First-principles data

Formula	Case	Method	Remark	Result
single O atom adsorbed on Cu(111)	-	RPBE	the same calculation in r2SCAN+rVV10 missed its lab check on barriers	adatom migration barrier for hopping in the most favourable direction 0.373 eV
zb-Al0.67Sc0.33N:Mg,Ti with Mg on 2.08% and Ti on 2.08% of cation sites	stress-free, one quasi-random Al30Sc16TiMgN48 cell	r2SCAN+rVV10	not checked against measurements	cell length a 4.542 Å
an α-In2Se3-type monolayer of In2S3 at the transition state of uniform reversal with its dipole opposite to the polar form's	the polar form is taken with its fourfold metal below and sixfold above, in an applied vertical field D/ε0, positive upward, atoms held fixed	r2SCAN+rVV10	not checked against measurements	relative energy with respect to the polar structure at -2 V/nm 66.38 meV per 5-atom cell; relative energy with respect to the polar structure at -1 V/nm 45.45 meV per 5-atom cell; relative energy with respect to the polar structure at -0.4 V/nm 32.93 meV per 5-atom cell; relative energy with respect to the polar structure at 0 V/nm 24.60 meV per 5-atom cell; relative energy with respect to the polar structure at 0.4 V/nm 16.28 meV per 5-atom cell; relative energy with respect to the polar structure at 1 V/nm 3.82 meV per 5-atom cell
amorphous 2:2:1 indium-gallium-zinc oxide	O atom (bonded to 2 In and 1 Ga; 3.28 Å from the defect) at interstitial H (charge +1; as a hydroxyl; nearest metals Ga at 2.4 Å, In at 2.5 Å, Zn at 2.8 Å, Ga at 2.9 Å and In at 3.4 Å)	LAK on r2SCAN geometries	such values missed their lab check; a learned potential made the glass; the sign means little, as η is near 1	nuclear quadrupole coupling constant C_Q of ¹⁷O -4.14 MHz